DFT results

tetragonal (P42/nmc) Hf0.5Zr0.5O2 with S on 6.25% of the anion sites (zero external stress, random alloy modelled by one Hf16Zr16O60S4 SQS) was studied in r2SCAN meta-GGA (remark: not checked against measurements; the tetragonal cell is distorted, and is tetragonal only on average), where its short lattice constant of the pseudocubic cell equals 5.158 angstrom, its length of the middle pseudocubic axis equals 5.181 angstrom and its largest of the three pseudocubic cell lengths equals 5.319 angstrom. Within PBEsol (partly with r2SCAN force constants) + T-matrix and Boltzmann transport, the Sb_In defect in cubic InP (space group F-43m) (q = +1, S = 1/2, no scattering by free electrons or holes) (remark: the same calculation in r2SCAN missed its lab check on dopants that give free carriers; the defect's scattering is probably a little low; leaves out scattering by the defect's spin or reorientation; from a small supercell, whose images affect the defect strongly) is found to have a defect concentration for a 10% reduction in lattice thermal conductivity at room temperature of 1.8e+18 cm⁻³ and a defect concentration for a 50% reduction in lattice thermal conductivity at room temperature of 4.6e+19 cm⁻³. Within LAK on r2SCAN geometries, an In atom (bonded to 6 O; to 5 O without the defect; 2.48 Å from the defect) at interstitial H (charge -1; as a hydroxyl; nearest metals Zn at 2.3 Å, In at 2.5 Å, In at 2.6 Å, In at 2.7 Å and In at 2.9 Å) in a-InGaZnO4 cooled at a rate of 270 × 10¹² K/s (remark: such values missed their lab check, which had only other elements; a learned potential made the glass; metals trap two of the electrons, and in HSE06 such forms are almost never as stable as charge +1) is found to have a ¹¹⁵In quadrupolar coupling constant C_Q of 152 MHz. the NH2 adlayer on the Sc/Si-terminated ScSi(010) surface (c < a < b) (supercell area of 1.16 nm²) was studied in rev-vdW-DF2 (remark: the surface itself rearranges; lies above a mixture of thinner and denser layers in rev-vdW-DF2), where its Φ at 11.2 adsorbates per nm² equals 2.65 eV and its average QTAIM (Bader) charge per adsorbate at 11.2 nm⁻² equals -0.67 e. Within rev-vdW-DF2, the reaction CH2NH* → CH2N* + H* on Co/Si-terminated CoSi(100) is found to have a TS N···H distance (bond cleavage) of 1.56 angstrom, a rigid-slab imaginary frequency at the first-order saddle point, given as a positive number of 1354 cm⁻¹, a net Bader charge on the adsorbate in the activated complex of -0.96 e and a ZPE correction to Ea,fwd of -0.23 eV. the aqueous conversion of [In(C4H5O6)(H2O)5]²⁺ (octahedral, singlet, ligand bound by 1 carboxyl O, protonated at alcohol O ×2 and carboxyl O) to [In(C4H5O6)(H2O)6]²⁺ (pentagonal bipyramidal, singlet, ligand bound by 1 carboxyl O, protonated at alcohol O ×2 and carboxyl O) (balanced by liquid water; ligand, in any protonation state: L-tartrate) was studied in ωB97M-V/SMD//B3LYP-D4 with 12 explicit outer waters and a learned potential's vibrations (remark: not checked against measurements; unsure by about 10 kJ/mol), where its change in standard Gibbs free energy at 25 °C equals 9.0 kJ/mol. An O atom (in ClMoO2; bonded to Mo, and to Ti of the surface) of the adsorbed product of the step MoO2Cl2 → MoO2Cl* + Cl* on TiO2(101) (anatase, clean surface) (at a coverage of 0.86/nm²) was studied in PBEsol ΔSCF on r2SCAN+rVV10 geometries (remark: its lab check passed, but had no case like this; the product may have lower forms), where its BE(O 1s) relative to E_vac of the surface prior to adsorption (single-line experimental calibration) equals 536.54 eV and its ΔBE(O 1s) vs. the substrate peak equals 0.87 eV. Within r2SCAN meta-GGA, Ir interstitial in hydrogenated amorphous silicon carbonitride (a-SiCN:H, 39 at.% H) (charge state +1, averaged over the lowest-energy site in each cell) (remark: this method missed its lab check; the glass is a bond-switching model) is found to have a shortest interatomic distance from Ir of 1.60 angstrom. Within r2SCAN+rVV10, monoclinic (P21/c) ZrO2 with Ga on 6.25% of the cation sites and compensating vacancies on 1.56% of the O sites (clamped to the polar phase's (001) plane at -3% biaxial strain, in its own lowest orientation, one quasi-random Zr30Ga2O63 cell) is found to have a density of 6.002 g/cm3 and an effective polar vibrational mode frequency of 365 cm⁻¹. A Si atom (bonded to 3 O at 1.62 to 1.64 Å and 1 C at 1.80 Å; bonded to the added C; 2.7 Å into the amorphous SiO2 from the interface) at interstitial C (charge -1; spin moment 1 μB; 4.5 Å into the amorphous SiO2 from the interface) in a stack of SiO2-covered 4H-SiC(11-20) was studied in PBEsol ΔSCF on HSE06 geometries (remark: atoms' shifts narrowly missed their lab check; one small model of the interface; the mean of any spin-split line; the frozen core made Si's shifts 12% too large in test molecules), where its Si 2p core-level shift relative to the same atom in the defect-free structure equals -1.66 eV. An N atom (in a molecule with no bond to the surface; bonded to 2 C and Sn; accepting an H bond from O) of intact adsorbed Sn(NMe2)4 on amorphous SiO2 with 4.1 OH per nm² (coverage 0.69 per nm²) was studied in HSE06 ΔSCF on r2SCAN+rVV10 geometries (remark: its lab check passed, but had no case like this; one small patch, and a learned potential made the glass; the surface is metastable, as it has a lower form; at best metastable, as a reacted form is lower), where its BE(N 1s) relative to E_vac of the surface prior to adsorption (single-line experimental calibration) equals 404.85 eV. The band of the Al-N stretch of N bonded to Al and two C (mixed with the motion of the slab's own bonds; one mode per cell) at the reacting site after the step SiMe3(NMe2) → SiMe3* + NMe2* on bare AlN(10-10) (0.9 nm² surface cell) was studied in DFT (PBEsol) (remark: the product may have lower forms), where its ⟨d⟩ of the stretching bonds equals 1.835 angstrom. Within DD-RSH-CAM, the P_i defect in 2H-MoSe2 (remark: a lower state may be missing; this method missed its lab check) is found to have an acceptor ionization energy (0/-) of 0.37 eV and a (0/-) acceptor level below the conduction band of 1.01 eV. h-BN-like Al0.75Sc0.25N with 8.33% B substitution on the cation sublattice, layers constrained to be planar (epitaxially strained to the (0001) plane of the wurtzite phase at -1% biaxial strain, single Al32Sc12B4N48 SQS) was studied in r2SCAN+rVV10 (remark: not checked against measurements), where its unit-cell dimension a equals 3.174 angstrom and its unit-cell parameter c equals 4.618 angstrom. Si-terminated Mo3Si(110) with an adlayer of CH3O (supercell area of 1.35 nm²) was studied in optB88-vdW//rev-vdW-DF2 (remark: not checked against measurements), where its average formation energy per adsorbate at a coverage of 0.7 nm⁻², relative to gas-phase CH4, H2O and H2 equals 0.10 eV, its average formation energy per adsorbate at a coverage of 3.0 nm⁻², relative to gas-phase CH4, H2O and H2 equals 0.12 eV, its average formation energy per adsorbate at a coverage of 5.9 nm⁻², relative to gas-phase CH4, H2O and H2 equals 0.09 eV, its average formation energy per adsorbate at a coverage of 7.4 nm⁻², relative to gas-phase CH4, H2O and H2 equals 0.11 eV, its average formation energy per adsorbate at a coverage of 8.9 nm⁻², relative to gas-phase CH4, H2O and H2 equals 0.23 eV and its average formation energy per adsorbate at a coverage of 9.6 nm⁻², relative to gas-phase CH4, H2O and H2 equals 0.34 eV. Within optB88-vdW//r2SCAN+rVV10, an inhibitor layer of bis(dimethylamino)dimethylsilane (bound by SiMe2(NMe2)2 → SiC4H12N* + C2H6N*) on clean (110) facet of W (surface cell area 1.48 nm²) (remark: r2SCAN+rVV10 missed its lab check on layers' densities and losses) is found to have a reaction energy per added molecule from 0 to 0.7 per nm² of -2.93 eV, a reaction energy per added molecule from 0.7 to 1.3 per nm² of -2.58 eV and a reaction energy per added molecule from 1.3 to 2 per nm² of 1.82 eV. Within LAK on r2SCAN geometries, an In atom (bonded to 5 O; to 4 O without the defect; 3.33 Å from the defect) at an O vacancy holding one H (charge -1; as H on metal; the missing O was bonded to 1 In, 1 Ga and 1 Zn; nearest metals Ga at 1.6 Å, In at 2.2 Å, Zn at 2.9 Å, In at 3.3 Å and In at 3.5 Å) in In-Ga-Zn oxide (amorphous, 5:1:6 metal atomic ratio) (remark: such values missed their lab check, which had only other elements; a learned potential made the glass; it may ionize in a larger cell; metals trap two of the electrons, and in HSE06 such forms are almost never as stable as charge +1) is found to have a ¹¹⁵In quadrupolar coupling constant C_Q of -276 MHz. Within ωB97M-V//ωB97X-D3(BJ), the gas-phase dissociation VO(OH)⁺ → V(OH) + O⁺ (remark: not checked against measurements) is found to have a 0 K dissociation energy of 11.94 eV. the gas-phase reaction ZnCl(NHiPr) → ZnHCl + HN=CMe2 was studied in transition-state theory on ωB97M-V//PBE0-D3(BJ) (remark: not checked against measurements), where its log10 of the HPL rate constant k∞ in s⁻¹ at 200 °C equals -5.3, its log10 of the HPL rate constant k∞ in s⁻¹ at 300 °C equals -2.1 and its log10 of the HPL rate constant k∞ in s⁻¹ at 400 °C equals 0.2. an isolated pair of neutral K and Mn atoms (lowest electronic state found, relative to the separate atoms) was studied in scalar-relativistic PBE0 (remark: not checked against measurements), where its E_int at R = 0.5 Å equals 926.5 eV, its E_int at R = 0.6 Å equals 532.2 eV, its E_int at R = 0.7 Å equals 294.7 eV, its E_int at R = 0.8 Å equals 171.5 eV, its E_int at R = 0.9 Å equals 109.0 eV and its E_int at R = 1 Å equals 72.17 eV. Within HSE06 on r2SCAN+rVV10 geometries, 2H-MoS2 (P63/mmc) with 6.25% of the S atoms replaced by Br (2.3×10²¹ cm⁻³) (bulk layered material, ordered neutral dopants, lattice constants fixed at pristine r2SCAN+rVV10 values, SOC neglected) (remark: not checked against measurements; the conduction band edge is ill-defined) is found to have an energy shift upon doping of the lowest majority-spin level of the split conduction band minimum of -0.942 eV, a fraction of the majority-spin conduction-band-edge spectral weight in the lowest of its split levels of 15 %, a shift of the second-lowest majority-spin component of the split CBM relative to the undoped CBM of -0.240 eV, a spectral weight of the second-lowest level into which the conduction band edge splits (majority spin) of 33 %, a shift on doping of the third-lowest level into which the conduction band edge splits (majority spin) of -0.190 eV and a spectral weight of the third-lowest level into which the conduction band edge splits (majority spin) of 21 %. Sb solute atom at an Nb lattice site, coherent TB on (112), in Nb (space group Im-3m) (laterally displaced from the ideal structure) was studied in r2SCAN meta-GGA (remark: not checked against measurements; the reference site may not be converged), where its E_seg at the site nearest the fault plane, negative for binding equals -0.060 eV. gaseous SeO2F2⁻ (doublet, anion of: difluorodioxoselenium) was studied in ωB97X-D3(BJ), where its energy of zero-point vibrations equals 0.258 eV, its minimum harmonic frequency ω_min equals 140 cm⁻¹ and its maximum harmonic vibrational wavenumber equals 975 cm⁻¹. the gas-phase reaction HfCpCl3 + Si(NH2)4 → Hf(NH2)CpCl2 + SiCl(NH2)3 (second reactant: a molecular model of an amino group; surface modeled: silicon nitride) was studied in ωB97X-D3(BJ), where its internuclear separation of the reacting Hf–Cl bond in the first reactant equals 2.35 angstrom, its MBO(Hf–Cl) for the reacting bond in the first reactant equals 1.10, its atomic charge of Hf in the first reactant from Hirshfeld population analysis equals 0.56 e, its second reactant's reacting Si–N bond length equals 1.72 angstrom, its Mayer bond order of the reacting Si-N bond in the second reactant equals 1.18 and its Hirshfeld atomic charge q(Si) in the second reactant equals 0.46 e. Within PBE0-D3(BJ)//ωB97X-D3(BJ), the gas-phase dissociative ionization e⁻ + SnMe3(CF3) → SnMe2(CF3)⁺ + CH3 + 2 e⁻ (remark: not checked against measurements) is found to have a 0 K thermochemical limit for the reaction of 10.01 eV. decomposition of adsorbed CNH to adsorbed NH and adsorbed atomic carbon on Si-terminated Mo5Si3(110) was studied in harmonic transition-state theory on RPBE//rev-vdW-DF2, where its log₁₀ of the forward rate constant kf (s⁻¹) at 200 °C equals -3.9, its log₁₀ of the forward rate constant kf (s⁻¹) at 300 °C equals -1.0, its log₁₀ of the forward rate constant kf (s⁻¹) at 400 °C equals 1.0 and its 300 °C reverse rate constant per site at unit coverages, log10(k/s⁻¹) equals -3.7. The (N_Ge–O_i) defect complex in diamond-cubic Ge (space group Fd-3m) (minimum-energy configuration at every charge state) was studied in DD-r2SCAN, where its acceptor ionization energy (0/-) equals 0.29 eV, its rate of change with pressure of ET − EV for the (0/-1) level equals -4 meV/GPa and its d(EC − ET)/dp, 0/-1 level equals 53 meV/GPa. Within r2SCAN-D4//ωB97X-D3(BJ), gaseous CH2(SiH3)2 (name: 1,3-disilapropane) (remark: this method's mean absolute error is over its lab check's limit) is found to have a first vertical ionization energy of 10.60 eV. Within r2SCAN + a Boltzmann size-effect model, Pd5ZnP (space group P4/mmm) ((111)-oriented single crystal, current direction [1-10], completely diffuse boundary scattering at the surfaces) (remark: not checked against measurements; its bulk resistivity comes from a calculation that missed its lab check) is found to have an electrical resistivity at T = 295 K for a square cross-section interconnect line with 5 nm width of 50.6 uOhm cm, an electrical resistivity at T = 295 K for a square cross-section interconnect line with 10 nm width of 31.6 uOhm cm and an electrical resistivity at T = 295 K for a square cross-section interconnect line with 20 nm width of 21.9 uOhm cm. the gas-phase reaction AlEt2Cl + HF → AlEt2F + HCl was studied in transition-state theory on PBE0-D3(BJ) (remark: not checked against measurements; the saddle lies below the separated products; the reactants first form a complex; the barrier from the reactants' complex may be much higher), where its log10(k_obs/s⁻¹) under pseudo-first-order conditions, 100 Pa co-reactant, 200 °C equals 6.8, its log10(k_obs/s⁻¹) under pseudo-first-order conditions, 100 Pa co-reactant, 300 °C equals 6.0 and its log10(k_obs/s⁻¹) under pseudo-first-order conditions, 100 Pa co-reactant, 400 °C equals 5.5. an isolated pair of neutral Ar and Rh atoms (lowest electronic state found, the interaction energy over the bare nuclei's repulsion) was studied in scalar-relativistic r2SCAN (remark: not checked against measurements), where its screening function χ at an internuclear separation of 1.2 Å equals 0.00477, its screening function χ at an internuclear separation of 1.3 Å equals 0.00338, its screening function χ at an internuclear separation of 1.4 Å equals 0.00238, its screening function χ at an internuclear separation of 1.5 Å equals 0.00167, its screening function χ at an internuclear separation of 1.6 Å equals 0.00115 and its screening function χ at an internuclear separation of 1.8 Å equals 0.000495. A Ga atom (bonded to 4 O; 2.65 Å from the defect) at interstitial H (charge -1; as a hydroxyl; nearest metals Ga at 2.5 Å, Ga at 2.7 Å, In at 2.8 Å, In at 3.0 Å and Ga at 3.2 Å) in In-Ga-Zn oxide (amorphous, 2:3:1 metal atomic ratio) was studied in r2SCAN meta-GGA (remark: not checked against measurements; a learned potential made the glass; it may ionize in a larger cell; metals trap two of the electrons, and in HSE06 such forms are almost never as stable as charge +1; without the cell's charged background, about 0.2 eV higher per unit of positive charge; with the core hole its sign may differ), where its initial-state gallium 1s core-electron binding energy minus its mean value in the film without defects equals -0.40 eV and its Ga 1s binding energy shift in the initial-state approximation, relative to the same atom without the defect equals 0.15 eV.